{"compound": "amorphous In-Ga oxide (In:Ga = 1:5)", "system": "O atom (bonded to 3 Ga at 1.85 to 2.04 Å), defect-free, quenched sample 5", "method": "LAK on r2SCAN geometries", "remark": "such values missed their lab check; a learned potential made the glass", "C_Q (e²qQ/h) of ¹⁷O [MHz]": 5.34}
{"compound": "amorphous Ga-Zn oxide (Ga:Zn = 1:1)", "system": "O atom (neighbours Ga at 1.83 Å (which has 4 O), Zn at 1.92 Å (3 O), Zn at 1.92 Å (4 O); 2.86 Å from the defect) at an O vacancy (charge 0; the missing O was bonded to 1 Ga and 2 Zn; nearest metals Ga at 1.5 Å, Zn at 1.6 Å, Zn at 1.7 Å, Zn at 3.5 Å and Zn at 3.6 Å)", "method": "r2SCAN", "remark": "such values missed their lab check; a learned potential made the glass", "C_Q (e²qQ/h) of ¹⁷O [MHz]": 5.49, "ηQ": 0.73}
{"compound": "amorphous In-Ga-Zn oxide (In:Ga:Zn = 4:2:3)", "system": "O atom (bonded to 1 In and 3 Zn; 2.96 Å from the defect) at an O vacancy holding two H (charge 0; as two H on metals; the missing O was bonded to 1 In, 1 Ga and 2 Zn; nearest metals Ga at 1.6 Å, Zn at 1.9 Å, In at 2.5 Å, Zn at 2.7 Å and Zn at 3.4 Å)", "method": "r2SCAN", "remark": "such values missed their lab check; a learned potential made the glass", "C_Q (e²qQ/h) of ¹⁷O [MHz]": 1.78, "ηQ": 0.89}
{"compound": "In-Ga-Zn oxide (amorphous, 10:1:1 metal atomic ratio)", "system": "O atom (bonded to 4 In at 2.10 to 2.37 Å), pristine, quenched model 7", "method": "r2SCAN with semicore states", "remark": "such values missed their lab check; a learned potential made the glass", "C_Q (e²qQ/h) of ¹⁷O [MHz]": 2.00}
{"compound": "low-density non-crystalline InGaZnO4 (mass density 5.24 g/cm³)", "system": "O atom (bonded to 1 In, 2 Ga and 1 Zn; to 1 In and 2 Ga without the defect; 2.95 Å from the defect) at an O vacancy with one H 4.2 Å away (charge -1; as H on metal; the missing O was bonded to 2 In and 1 Zn; the metals nearest to the vacant site are In at 1.6 Å, In at 1.8 Å, Zn at 2.2 Å, Zn at 2.6 Å and In at 3.4 Å)", "method": "LAK on r2SCAN geometries", "remark": "such values missed their lab check; a learned potential made the glass; metals trap two of the electrons, and in HSE06 such forms are almost never as stable as charge +1", "C_Q (e²qQ/h) of ¹⁷O [MHz]": -3.12}
{"compound": "amorphous In-Ga oxide (In:Ga = 2:1)", "system": "O atom (bonded to 3 Ga; 2.65 Å from the defect) at an O vacancy holding two H (charge 0; as two H on metals; the missing O was bonded to 2 In and 2 Ga; nearest metals Ga at 2.0 Å, Ga at 2.0 Å, In at 2.6 Å, In at 2.6 Å and Ga at 3.5 Å)", "method": "HSE06 on r2SCAN geometries", "remark": "such values missed their lab check; a learned potential made the glass", "C_Q (e²qQ/h) of ¹⁷O [MHz]": 4.84}
{"compound": "indium zinc oxide (amorphous, 5 In per 1 Zn)", "system": "O atom (bonded to 4 In at 2.12 to 2.24 Å), pristine, quenched model 6", "method": "r2SCAN with semicore states", "remark": "such values missed their lab check; a learned potential made the glass", "C_Q (e²qQ/h) of ¹⁷O [MHz]": -2.14}
{"compound": "gallium zinc oxide (amorphous, 2 Ga per 1 Zn)", "system": "O atom (bonded to 3 Ga and 1 Zn; 3.40 Å from the defect) at an O vacancy (charge +2; the missing O was bonded to 2 Ga and 2 Zn; nearest metals Ga at 2.2 Å, Zn at 2.4 Å, Ga at 2.4 Å, Zn at 2.7 Å and Zn at 2.8 Å)", "method": "r2SCAN", "remark": "such values missed their lab check; a learned potential made the glass", "C_Q (e²qQ/h) of ¹⁷O [MHz]": 1.62, "ηQ": 0.80}
{"compound": "amorphous In-Ga-Zn oxide (In:Ga:Zn = 2:1:1)", "system": "O atom (of a hydroxyl; neighbours Ga at 1.87 Å (which has 4 O), In at 2.17 Å (6 O); H at 0.983 Å; 0.98 Å from the defect) at interstitial H (charge +1; as a hydroxyl; nearest metals Ga at 2.3 Å, In at 2.6 Å, In at 2.8 Å, Ga at 3.1 Å and In at 3.2 Å)", "method": "HSE06 on r2SCAN geometries", "remark": "such values missed their lab check; a learned potential made the glass; includes a lasting rearrangement of the glass", "C_Q (e²qQ/h) of ¹⁷O [MHz]": 6.57, "ηQ": 0.66}
{"compound": "amorphous Ga-Zn oxide (Ga:Zn = 5:1)", "system": "O atom (bonded to 3 Ga at 1.88 to 2.00 Å), defect-free, quenched sample 8", "method": "r2SCAN with semicore states", "remark": "such values missed their lab check; a learned potential made the glass", "C_Q (e²qQ/h) of ¹⁷O [MHz]": 4.89}
{"compound": "In-Ga-Zn oxide (amorphous, 1:1:4 metal atomic ratio)", "system": "O atom (bonded to 1 In and 3 Zn; 3.83 Å from the defect) at interstitial H (charge +1; as a hydroxyl; nearest metals Zn at 2.3 Å, Ga at 2.6 Å, Ga at 2.7 Å, In at 2.9 Å and Zn at 2.9 Å)", "method": "HSE06 on r2SCAN geometries", "remark": "such values missed their lab check; a learned potential made the glass; the sign means little, as η is near 1", "C_Q (e²qQ/h) of ¹⁷O [MHz]": 1.47}
{"compound": "indium gallium oxide (amorphous, 3 In per 1 Ga)", "system": "O atom (bonded to 4 In; 2.58 Å from the defect) at an O vacancy holding one H (charge +1; as H on metal; the missing O was bonded to 3 In and 1 Ga; nearest metals In at 2.0 Å, In at 2.1 Å, Ga at 2.1 Å, In at 2.7 Å and Ga at 3.7 Å)", "method": "HSE06 on r2SCAN geometries", "remark": "such values missed their lab check; a learned potential made the glass", "C_Q (e²qQ/h) of ¹⁷O [MHz]": 2.29}
{"compound": "a-Ga2O3", "system": "O atom (bonded to 3 Ga; 3.12 Å from the defect) at interstitial H (charge -1; as H on metal; nearest metals Ga at 1.5 Å, Ga at 2.5 Å, Ga at 2.8 Å, Ga at 3.0 Å and Ga at 3.2 Å)", "method": "HSE06 on r2SCAN geometries", "remark": "such values missed their lab check; a learned potential made the glass; usually not the lowest form at this charge; includes a lasting rearrangement of the glass", "C_Q (e²qQ/h) of ¹⁷O [MHz]": 4.95}
{"compound": "gallium zinc oxide (amorphous, 1 Ga per 2 Zn)", "system": "O atom (bonded to 1 Ga and 2 Zn; 3.63 Å from the defect) at an O vacancy (charge 0; the missing O was bonded to 1 Ga and 2 Zn; nearest metals Zn at 1.3 Å, Ga at 1.6 Å, Zn at 2.2 Å, Zn at 3.4 Å and Ga at 3.4 Å)", "method": "HSE06 on r2SCAN geometries", "remark": "such values missed their lab check; a learned potential made the glass", "C_Q (e²qQ/h) of ¹⁷O [MHz]": 5.29}
{"compound": "gallium zinc oxide (amorphous, 1 Ga per 5 Zn)", "system": "O atom (bonded to 4 Zn; 3.15 Å from the defect) at an O vacancy (charge 0; the missing O was bonded to 1 Ga and 2 Zn; nearest metals Ga at 1.5 Å, Zn at 1.5 Å, Zn at 2.2 Å, Zn at 3.2 Å and Zn at 3.6 Å)", "method": "HSE06 on r2SCAN geometries", "remark": "such values missed their lab check; a learned potential made the glass", "C_Q (e²qQ/h) of ¹⁷O [MHz]": 2.74}
{"compound": "indium zinc oxide (amorphous, 1 In per 2 Zn)", "system": "O atom (bonded to 1 In and 3 Zn at 1.96 to 2.20 Å), pristine, quenched model 6", "method": "LAK on r2SCAN geometries", "remark": "such values missed their lab check; a learned potential made the glass", "C_Q (e²qQ/h) of ¹⁷O [MHz]": -2.10}
{"compound": "amorphous In-Ga-Zn oxide (In:Ga:Zn = 3:2:1)", "system": "O atom (bonded to 2 In and 1 Ga; 3.57 Å from the defect) at an O vacancy (charge +2; the missing O was bonded to 2 In and 1 Ga; nearest metals Ga at 2.1 Å, In at 2.4 Å, In at 2.4 Å, In at 3.5 Å and Ga at 3.7 Å)", "method": "HSE06 on r2SCAN geometries", "remark": "such values missed their lab check; a learned potential made the glass", "C_Q (e²qQ/h) of ¹⁷O [MHz]": 3.10}
{"compound": "amorphous In-Zn oxide (In:Zn = 2:1)", "system": "O atom (bonded to 4 In; 3.55 Å from the defect) at interstitial H (charge -1; as a hydroxyl; nearest metals Zn at 2.4 Å, In at 2.6 Å, In at 2.7 Å, Zn at 2.8 Å and In at 2.9 Å)", "method": "HSE06 on r2SCAN geometries", "remark": "such values missed their lab check; a learned potential made the glass; it may ionize in a larger cell; metals trap two of the electrons, and in HSE06 such forms are almost never as stable as charge +1; includes a lasting rearrangement of the glass; the sign means little, as η is near 1", "C_Q (e²qQ/h) of ¹⁷O [MHz]": 2.41}
{"compound": "amorphous In-Ga oxide (In:Ga = 1:2)", "system": "O atom (bonded to 1 In and 2 Ga; 3.00 Å from the defect) at an O vacancy (charge 0; the missing O was bonded to 1 In and 3 Ga; nearest metals Ga at 1.6 Å, Ga at 1.7 Å, Ga at 2.3 Å, In at 2.7 Å and Ga at 3.2 Å)", "method": "r2SCAN", "remark": "such values missed their lab check; a learned potential made the glass", "C_Q (e²qQ/h) of ¹⁷O [MHz]": 5.19, "ηQ": 0.72}
{"compound": "In-Ga-Zn oxide (amorphous, 1:3:6 metal atomic ratio)", "system": "O atom (bonded to 4 Zn; 2.85 Å from the defect) at interstitial H (charge -1; as H on metal; nearest metals Zn at 1.6 Å, Zn at 1.9 Å, Zn at 2.7 Å, Ga at 2.9 Å and Zn at 3.3 Å)", "method": "LAK on r2SCAN geometries", "remark": "such values missed their lab check; a learned potential made the glass; usually not the lowest form at this charge; includes a lasting rearrangement of the glass", "C_Q (e²qQ/h) of ¹⁷O [MHz]": 2.75}
{"compound": "indium gallium oxide (amorphous, 1 In per 1 Ga)", "system": "O atom (bonded to 1 In and 2 Ga; 3.38 Å from the defect) at interstitial H (charge +1; as a hydroxyl; nearest metals In at 2.5 Å, In at 2.6 Å, In at 2.7 Å, Ga at 2.8 Å and Ga at 2.8 Å)", "method": "LAK on r2SCAN geometries", "remark": "such values missed their lab check; a learned potential made the glass; includes a lasting rearrangement of the glass", "C_Q (e²qQ/h) of ¹⁷O [MHz]": 6.53}
{"compound": "In-Ga-Zn oxide (amorphous, 2:1:3 metal atomic ratio)", "system": "O atom (bonded to 3 In and 1 Zn; 3.59 Å from the defect) at interstitial H (charge -1; as a hydroxyl; nearest metals Zn at 2.5 Å, In at 2.7 Å, Zn at 2.7 Å, Zn at 2.8 Å and In at 3.1 Å)", "method": "HSE06 on r2SCAN geometries", "remark": "such values missed their lab check; a learned potential made the glass; metals trap two of the electrons, and in HSE06 such forms are almost never as stable as charge +1; includes a lasting rearrangement of the glass", "C_Q (e²qQ/h) of ¹⁷O [MHz]": 2.41}
{"compound": "In-Ga-Zn oxide (amorphous, 1:3:2 metal atomic ratio)", "system": "O atom (bonded to 2 Ga and 2 Zn at 1.91 to 2.12 Å), pristine, quenched model 6", "method": "r2SCAN with semicore states", "remark": "such values missed their lab check; a learned potential made the glass; the sign means little, as η is near 1", "C_Q (e²qQ/h) of ¹⁷O [MHz]": 3.01}
{"compound": "amorphous In-Ga-Zn oxide (In:Ga:Zn = 1:1:2)", "system": "O atom (bonded to 1 Ga and 2 Zn; 3.06 Å from the defect) at an O vacancy (charge +2; the missing O was bonded to 1 Ga and 3 Zn; nearest metals Zn at 2.2 Å, Zn at 2.3 Å, Zn at 2.3 Å, Ga at 2.7 Å and Zn at 3.2 Å)", "method": "LAK on r2SCAN geometries", "remark": "such values missed their lab check; a learned potential made the glass", "C_Q (e²qQ/h) of ¹⁷O [MHz]": 4.18}
{"compound": "In-Ga-Zn oxide (amorphous, 1:4:1 metal atomic ratio)", "system": "O atom (bonded to 1 In, 1 Ga and 1 Zn; 1.98 Å from the defect) at interstitial H (charge -1; as a hydroxyl; nearest metals Ga at 2.4 Å, Ga at 2.6 Å, Zn at 2.7 Å, Ga at 2.8 Å and In at 3.0 Å)", "method": "LAK on r2SCAN geometries", "remark": "such values missed their lab check; a learned potential made the glass; it may ionize in a larger cell; metals trap two of the electrons, and in HSE06 such forms are almost never as stable as charge +1", "C_Q (e²qQ/h) of ¹⁷O [MHz]": 3.80}
{"compound": "amorphous In-Ga-Zn oxide (In:Ga:Zn = 2:3:1)", "system": "O atom (bonded to 3 In and 1 Zn; 2.97 Å from the defect) at an O vacancy holding one H (charge -1; as H on metal; the missing O was bonded to 3 In; nearest metals In at 1.8 Å, In at 2.3 Å, In at 2.5 Å, Zn at 2.9 Å and Ga at 3.0 Å)", "method": "HSE06 on r2SCAN geometries", "remark": "such values missed their lab check; a learned potential made the glass; metals trap two of the electrons, and in HSE06 such forms are almost never as stable as charge +1", "C_Q (e²qQ/h) of ¹⁷O [MHz]": -3.24}
{"compound": "amorphous In-Ga-Zn oxide (In:Ga:Zn = 1:2:1)", "system": "O atom (bonded to 1 Ga and 2 Zn; 1.94 Å from the defect) at interstitial H (charge -1; as a hydroxyl; nearest metals Ga at 2.3 Å, Ga at 2.3 Å, Zn at 2.8 Å, Zn at 3.0 Å and In at 3.0 Å)", "method": "HSE06 on r2SCAN geometries", "remark": "such values missed their lab check; a learned potential made the glass; metals trap two of the electrons, and in HSE06 such forms are almost never as stable as charge +1; includes a lasting rearrangement of the glass", "C_Q (e²qQ/h) of ¹⁷O [MHz]": 5.38}